DFT results

Task: estimate the HSE06 result for the (001) HfY₂P₃ surface [I4/mmm, tetragonal] (16.3 Å film).
Answer: workfunction 2.93 eV

Task: estimate the PBEsol result for SrSiV2O8 [P-3].
Answer: formation energy per atom -2.67 eV atom⁻¹